Calculated properties

| compound | symmetry | method | B0 [GPa] |
|---|---|---|---|
| InSn3Te4 | P4/mmm | r2SCAN+rVV10 | 47 |
| Li5ReO5 | C2/m | r²SCAN | 112 |
| K2GeAs2 | Ibam | r²SCAN | 22 |
| PrMn2Si2 | I4/mmm | r²SCAN | 90 |